DFT results

r2SCAN meta-GGA predicts that Pt at infinite dilution in α-Zr5Si4 has an enthalpy of dissolution per Pt atom of -0.71 eV, a solution energy of Pt at the solubility limit of 1.03 eV and a Pt impurity relaxation volume Ω_rel of 4.3 Å³.
r2SCAN meta-GGA predicts that Pt at infinite dilution in Ti-W-Rh compound Ti2WRh9 in No. 160 has an enthalpy of dissolution per Pt atom of -0.80 eV, a solution energy of Pt at the solubility limit of 0.13 eV and a Pt impurity relaxation volume Ω_rel of 1.3 Å³.
r2SCAN meta-GGA predicts that Pt at infinite dilution in Mn3Co8Si5 (manganese cobalt silicide) in No. 221 has an enthalpy of dissolution per Pt atom of -0.37 eV, a solution energy of Pt at the solubility limit of 0.72 eV and a Pt impurity relaxation volume Ω_rel of 8.5 Å³.
r2SCAN meta-GGA predicts that Pt at infinite dilution in ordered Hf0.8Zr0.2N in No. 87 has an enthalpy of dissolution per Pt atom of 2.43 eV, a solution energy of Pt at the solubility limit of 3.31 eV and a Pt impurity relaxation volume Ω_rel of 17.6 Å³.